PbSiP2 (No. 160), external pressure of 1 GPa
functional: PBE+D3(BJ)
lattice constant a: 3.709 Å
lattice constant c: 24.85 Å
density: 5.002 g/cm³
mean distance to the nearest neighbour: 2.334 Å
shortest distance from Pb to its first shell of neighbours: 2.623 Å
longest distance from Pb to its first shell of neighbours: 2.623 Å